rhombohedral FeCrRh2O6 (No. 146), start: r²SCAN by spin-polarised G0W0 from r2SCAN (with PBEsol+U's spin-orbit coupling added) -> band gap by G0W0 from r2SCAN with spin-orbit coupling 1.59 eV, splitting of the conduction edge between the spins by G0W0 from r2SCAN with spin-orbit coupling 0.45 eV
CrVO3 (R3c), start: r²SCAN by spin-polarised G0W0 from r2SCAN (with PBE+U's spin-orbit coupling added) -> band gap by G0W0 from r2SCAN with spin-orbit coupling 1.48 eV, splitting of the conduction edge between the spins by G0W0 from r2SCAN with spin-orbit coupling 0.00 eV, margin from the conduction edge up to the lowest empty d level by G0W0 from r2SCAN with spin-orbit coupling 0.00 eV
orthorhombic Sr2FeO3 (No. 71), start: r²SCAN by spin-polarised G0W0 from r2SCAN (with PBE+U's spin-orbit coupling added) -> band gap by G0W0 from r2SCAN with spin-orbit coupling 1.78 eV, splitting of the conduction edge between the spins by G0W0 from r2SCAN with spin-orbit coupling 0.00 eV, margin from the conduction edge up to the lowest empty d level by G0W0 from r2SCAN with spin-orbit coupling 1.07 eV